First-principles data

| Crystal | Method | d(In–I) of the new bond in the first product [Å] | MBO of the newly formed In–I bond in product 1 | Hirshfeld charge of In in the first product [e] | r(H–Cl) for the bond formed in the second product [Å] | Mayer bond order (MBO) of the newly formed H–Cl bond in the second product |
|---|---|---|---|---|---|---|
| gas-phase proton-transfer reaction InClI$_2$ + HI → InI$_3$ + HCl | ωB97X-D3(BJ) | 2.60 | 1.11 | 0.42 | 1.28 | 0.99 |